Computed values

HSE gives magnesium on the silicon site complexed with nitrogen on the oxygen site in low quartz (silica) (charge -1, spin 1, about C1 symmetry, nucleus: O with 1 Si at 1.56 Å and 1 Mg at 1.86 Å, 2.85 Å from the atom with the most spin) an isotropic ¹⁷O hyperfine constant A_iso of -7.99 MHz, a uniaxial hyperfine constant b of the oxygen-17 nucleus (A∥ = a + 2b) of -3.38 MHz, a ¹⁷O nuclear quadrupole coupling e²Qq/h of -2.48 MHz, an asymmetry parameter η of 0.14, an integrated spin magnetization in the atom's Voronoi volume of 0.038 electrons and a site-projected net spin of s character (PAW sphere) of 0.002 electrons.
r2SCAN on HSE06 geometries gives cobalt at an interstitial site in monoclinic hafnia (charge 0, spin 1/2, about C1 symmetry, nucleus: O with 1 Co at 2.16 Å and 4 Hf at 2.18 to 2.29 Å, 2.16 Å from the atom with the most spin) (remark: in a test radical the isotropic part was over 25% off the all-electron value) an isotropic ¹⁷O hyperfine constant A_iso of -39.8 MHz and a uniaxial hyperfine constant b of the oxygen-17 nucleus (A∥ = a + 2b) of -7.83 MHz.
PBEsol on HSE06 geometries predicts that yttrium on the aluminum site in alpha-aluminum oxide [R-3c] (charge +1, spin 1/2, about C1 symmetry, nucleus: O with 4 Al at 1.87 to 2.01 Å, 2.49 Å from the atom with the most spin) has an isotropic ¹⁷O hyperfine constant A_iso of -6.92 MHz, a uniaxial hyperfine constant b of the oxygen-17 nucleus (A∥ = a + 2b) of -18.3 MHz and an integrated spin magnetization in the atom's Voronoi volume of 0.113 electrons.